reaction HF + SiH3(OSiH3) → SiH3F + SiH3(OH) in aqueous solution, undissociated molecules at 1 mol/L in pure water, no explicit solvent by r2SCAN-D4/SMD//B3LYP-D4 (remark: checked against only a few measurements; the continuum hydrates HF too weakly) => free energy of reaction ΔG_r (T = 25 °C) -27.6 kJ/mol
the aqueous reaction H3PO4 + Si(OH)3(OSiF2(OSi(OH)3)) → SiF2(OSi(OH)3)(OP(O)(OH)2) + Si(OH)4, undissociated molecules at 1 mol/L in pure water, no explicit solvent by DLPNO-CCSD(T)/CBS//B3LYP-D4 plus ωB97M-V/SMD solvation (remark: checked against only a few measurements) => free energy of reaction ΔG_r (T = 25 °C) 14.3 kJ/mol
reaction H2O2 + GeH(GeH3)2(SiH3) → H2O + Ge(OH)(GeH3)2(SiH3) in aqueous solution, undissociated molecules at 1 mol/L in pure water, no explicit solvent by r2SCAN-D4/SMD//B3LYP-D4 (remark: checked against only a few measurements) => free energy of reaction ΔG_r (T = 25 °C) -343.0 kJ/mol
conversion of [Si(O)(OH)2(OSiH3)]⁻ and HF to [Si(O)F(OH)2]⁻ and SiH3(OH) in water, undissociated molecules at 1 mol/L in pure water, no explicit solvent by ωB97M-V/C-PCM//B3LYP-D4 (remark: checked against only a few measurements; continuum solvation is poor at so high a charge) => free energy of reaction ΔG_r (T = 25 °C) -41.9 kJ/mol